Task: estimate the DFT-r2SCAN result for cubic IrYbF$_{6}$ (Fm$\bar{3}$m).
Answer: E$_{hull}$ 60 meV/atom, E$_{coh}$ per atom 4.58 eV per atom, mass per unit volume 5.61 g/cc and E$_{form}$ (SOC) -2.809 eV per atom